*CH3CH2OH → *CH3CH2O + *H on CH2CHCH2*-precovered Mo(110), 2.7 CH2CHCH2* nm⁻², A = 1.12 nm²; r2SCAN+rVV10//rev-vdW-DF2 (remark: the same calculation in rev-vdW-DF2 missed its lab check on clean surfaces' barriers); E_a from the adsorbed reactant 0.23 eV; E_a,rev (from separately adsorbed products) 1.97 eV; transition-state destabilisation relative to the clean surface, both energies referenced to the gas (positive = less stable) 0.26 eV
surface reaction CH2C(C)OH_ads → CHC(C)OH_ads + H_ads on single-crystal Ir(100); RPBE//rev-vdW-DF2; E_a from the adsorbed reactant 0.61 eV
the reaction Rh(acac)(CO)2* → Rh(acac)(CO)* + CO* on Rh(211) precovered with 11.2 H per nm², 1.78 nm² cell, acac: acetylacetonate; r2SCAN+rVV10//rev-vdW-DF2 (remark: the same calculation in rev-vdW-DF2 missed its lab check on clean surfaces' barriers; the slab's lower magnetic state isn't used); E_a from the adsorbed reactant 0.11 eV; TS energy vs. gas-phase reactant -3.64 eV; transition-state destabilisation relative to the clean surface, both energies referenced to the gas (positive = less stable) 1.00 eV
surface step Ru(acac)3* → Ru(acac)2* + acac* on a slab of Ru(10-15) carrying 4.1 preadsorbed CH3 per nm², 1.69 nm² cell, acac: acetylacetonate; rev-vdW-DF2 (remark: this method missed its lab check on clean surfaces' barriers); E_a from the adsorbed reactant 0.19 eV; transition-state destabilisation relative to the clean surface, both energies referenced to the gas (positive = less stable) 1.96 eV
the reaction SiH2I2* → SiH2I* + I* on Si-terminated tetragonal MoSi2(112) precovered with 4.0 N(CH3)2 per nm², 1.24 nm² cell; r2SCAN+rVV10//rev-vdW-DF2 (remark: the same calculation in rev-vdW-DF2 missed its lab check on clean surfaces' barriers; the barrier may be too high, as the path starts above the reactants' lowest state; the surface itself rearranges; the layer rearranges into a higher form than its reference, and a lower one may exist; DFT didn't follow the whole path); E_a from the adsorbed reactant 1.46 eV; E_a,rev (from separately adsorbed products) 2.34 eV; TS energy vs. gas-phase reactant 1.02 eV; transition-state destabilisation relative to the clean surface, both energies referenced to the gas (positive = less stable) 1.45 eV
Ni(CH2CHCH2)2* → Ni(CH2CHCH2)* + CH2CHCH2* step on a mixed Al/Ni-terminated NiAl(110) slab carrying 2.1 co-adsorbed CH2CHCH2 per nm² beforehand, A = 0.94 nm²; r2SCAN+rVV10//rev-vdW-DF2 (remark: the same calculation in rev-vdW-DF2 missed its lab check on clean surfaces' barriers); E_a from the adsorbed reactant 0.31 eV; TS energy vs. gas-phase reactant -0.58 eV; transition-state destabilisation relative to the clean surface, both energies referenced to the gas (positive = less stable) 0.30 eV
the reaction hfac* → CF2C(O)CHC(CF3)O* + F* on Al/Cu-terminated θ-CuAl2(101), hfac: hexafluoroacetylacetonate; RPBE//rev-vdW-DF2 (remark: the surface itself rearranges); E_a from the adsorbed reactant 0.27 eV
AlH2F(ads) → AlH2(ads) + F(ads) on Al-terminated Ni2Al3(10-11); optB88-vdW//rev-vdW-DF2 (remark: the same calculation in rev-vdW-DF2 missed its lab check); E_a from the adsorbed reactant 0.43 eV; TS energy vs. gas-phase reactant -1.90 eV
the reaction Ru(dmbd)(CO)3* → Ru(CH3C(CH2)C(CH2)CH2)(CO)3* + H* on Al-terminated RuAl(100) precovered with 1.9 CH3CH(CH2)CH3 per nm², 1.61 nm² cell, dmbd: 2,3-dimethylbutadiene; r2SCAN+rVV10//rev-vdW-DF2 (remark: the same calculation in rev-vdW-DF2 missed its lab check on clean surfaces' barriers; DFT didn't follow the whole path); E_a from the adsorbed reactant 1.21 eV
reaction SiH2Cl2* → SiH2Cl* + Cl* on Ni/Si-terminated NiSi(111) precovered with 1.9 (EtCp) per nm², A = 1.54 nm²; r2SCAN+rVV10//rev-vdW-DF2 (remark: the same calculation in rev-vdW-DF2 missed its lab check on clean surfaces' barriers; an adsorbed state may be short-lived; only an estimate, as no saddle converged; the top lies below the separated reactants or products); E_a from the adsorbed reactant -0.04 eV